orthorhombic AgLaSrSi3 (#69); r²SCAN; ρ × λ (worst axis) 46.8 ×10⁻¹⁶ Ω m²
Sr2CrPt4Ga3 (P-4m2); r²SCAN; ρ × λ (worst axis) 33.3 ×10⁻¹⁶ Ω m²
tetragonal Al4Rh2Co (#123); r²SCAN; ρ × λ (worst axis) 18.9 ×10⁻¹⁶ Ω m²
orthorhombic Ga9Ir3Sc2 (#63); r²SCAN; ρ × λ (worst axis) 40.4 ×10⁻¹⁶ Ω m²